Formula & Space group & Case & Theory & Result \\
\hline
C$_{10}$H$_8$Cl$_2$CuI$_2$N$_2$ & P-1 & +1.5% uniaxial strain along [100] & optB88-vdW & hole effective mass (harmonic mean over directions) 2.179 m₀; max. atomic spin moment m$_s$ 0.474 μ_B \\
D019 WCo$_3$ & P6$_3$/mmc & +2.4% biaxial strain in the (0001) plane, other dimensions held & HSEsol & theoretical energy gap 0.0 eV \\